Computed values

formula  case  theory  remark  stable charge state across the a-InGa₃Zn₂O₈ band gap [e]
interstitial H near the interface of amorphous HfO2 on amorphous InGa3Zn2O8  1.4 Å into the amorphous InGa3Zn2O8 from interface 1, bonded to 1 O at charge +1, bonded to 1 In + 1 Zn at charge -1  r²SCAN  one site in one model; shallow levels aren't counted  1
an O vacancy near the interface of amorphous Al2O3 on amorphous InGa3Zn2O8  0.7 Å into the amorphous Al2O3 from interface 1, at a site bonded to 3 Al  HISS  one site in one model; shallow levels aren't counted; a lower structure may be missing  2